Simulation summary

crystal  system  functional  minimum Ru(ads)-Ru(surf) bond distance [Å]  minimum bond length from adsorbed-species ruthenium to surface zinc [Å]  minimum bond length from adsorbed-species fluorine to surface zinc [Å]  minimum bond length from adsorbed-species oxygen to surface zinc [Å]  d(Ru–F) in the adsorbate [Å]  d(Ru–O) in the adsorbate [Å]
RuOF* on Zn-precovered Ru(0001), 13.8 Zn nm⁻²  surface cell area 1.02 nm²  rev-vdW-DF2  2.59  2.59  1.97  1.97  2.16  1.95